Calculated properties

ordered In₀.₄Al₀.₆P₀.₆As₀.₄ (Imm2, #44), Sn substituting for Al (Sn_Al) (site 2 of 3), sublattice concentration 1/15; MACE-MPA-0 (machine-learned potential); substitution energy: 1.33 eV
cobalt palladium silicide CoPd₃Si₄ (Pm, #6), As substituting for Si (As_Si) (site 4 of 4), sublattice concentration 1/16; DFT-r2SCAN; substitution energy: 0.62 eV
magnesium hafnium arsenide MgHfAs₂ (R3̄m, #166), (112̄0) slab, 7.6 Å thick; DFT-r2SCAN; electron affinity: 4.09 eV
MnFe₃PtPd intermetallic (Pmm2, #25); DFT-HSE06; net magnetic moment: 2.37 μB/atom
TiAu4 (I4/m), (100) surface, 9.7 Å film; DFT-PBEsol; density of states within about 0.2 eV of the Fermi level: 0.624 states/eV per atom
AuNi₃Sn₃ intermetallic (Cm, #8); DFT-HSE06 (remark: doubtful: it includes the strain energy of another functional's geometry); formation energy: -0.17 eV/atom
BaPdSn (P213), (001) surface, 10.6 Å film; r2SCAN+SOC (remark: doubtful: it includes the strain energy of another functional's geometry); surface energy: 0.77 J/m2
InGaBP₃ (Cm, #8), (010) slab, 7.3 Å thick; DFT-HSE06; calculated smallest direct gap: 1.357 eV
ZrPtSe₂Te₂ (P3̄m1, #164), neutral interstitial H (Hᵢ), 24-atom supercell; HISS; density of states within about 0.4 eV of the Fermi level: 0.162 states/eV per atom
vanadium molybdenum niobium sulfide VMo₂NbS₈ (Cm, #8); rVV10; lattice constant a: 25.01 Å; lattice constant b: 3.259 Å; lattice constant c: 5.657 Å
MgYAgAu intermetallic (I4/mmm, #139); DFT (LDA); volume: 19.5 Å³/atom
Pb₃Mn₃P₂TeO₁₄ (P321, #150), neutral Pb vacancy (V_Pb), 46-atom supercell; DFT-HSE06 (remark: not the ground state); calculated widest gap near the Fermi level: 2.437 eV; calculated gap between filled and empty levels: 2.437 eV; net spin moment of the cell: 28 μB; largest spin moment on one atom: 4.302 μB
MnFe₂Pt intermetallic (I4/mmm, #139); DFT-r2SCAN (remark: not the ground state); density of states within about 0.4 eV of the Fermi level: 0.734 states/eV per atom; spin polarisation near the Fermi level: -50.87 %; largest spin moment on one atom: 3.700 μB
MgRh₂Zn₂ intermetallic (P4/mbm, #127), (100) slab, 3.4 Å thick; r2SCAN+SOC; density of states within about 0.2 eV of the Fermi level: 0.473 states/eV per atom
Ga2AlNP2 (I-4m2); DFT-PBEsol; elastic constant C13: 79.35 GPa; elastic constant C33: 154.7 GPa; elastic constant C44: 67.55 GPa; Poisson's ratio (Hill average): 0.274; Vickers hardness (empirical estimate): 8.462 GPa; longitudinal speed of sound in a polycrystal: 6.747 km/s
lanthanum indium germanide La₃InGe (Fmmm, #69), (110) slab, 11.6 Å thick; HISS (remark: doubtful: it includes the strain energy of another functional's geometry); surface energy: 1.09 J/m2